Calculated properties

1. Cd<sub>4</sub>HgZn<sub>2</sub>S<sub>7</sub> [Cm, no. 8]: HISS theoretical widest gap in the density of states around E<sub>F</sub> 2.483 eV, theoretical energy separation between the highest filled and lowest empty states 2.483 eV
2. Mg4Zn3CdS8 [P1]: PET-OMat-S (machine-learned potential) transverse acoustic velocity v<sub>T</sub> in polycrystalline form 2.715 km/s, Debye temperature Θ<sub>D</sub> from the average sound velocity 321.8 K
3. WRh<sub>3</sub> [P6<sub>3</sub>/mmc, no. 194], Pb<sub>W</sub>, substitution level 1/6: MS1 density of electronic states g(E) within roughly 0.4 eV on either side of the Fermi level 0.656 states/eV per atom
4. Mn<sub>2</sub>Ta<sub>2</sub>O<sub>7</sub> [C2/m, no. 12], Hf<sub>Ta</sub>, substitution level 1/6: HSE06 (remark: not the ground state) ΔE<sub>sub</sub> 0.4 eV